{"formula": "bare Si(111)-2×2 with adatoms", "case": "band of the symmetric Ge-H stretch of GeH3 bonded to Si (2 modes per cell) at the reacting site after the step Ge2H6(g) → GeH3* + GeH3* (at an adatom and the nearest rest atom (bare Si and bare Si)), cell covering 1.5 square nanometres", "xc": "rev-vdW-DF2", "remark": "not checked against measurements; the product may have lower forms", "IR intensity per cell from the dynamic dipole normal to the surface [km/mol]": 82}
{"formula": "bare Mo(110)", "case": "band of the antisymmetric C-H stretch of CH2 bonded to C and Zn (mixed with the antisymmetric C-H stretch of CH3 bonded to C; one mode per cell) at the reacting site after the step ZnEt2 → ZnEt* + Et*, 1.1 nm² cell", "xc": "rev-vdW-DF2", "remark": "not checked against measurements; the product may have lower forms", "IR intensity per cell from the dynamic dipole normal to the surface [km/mol]": 5.2}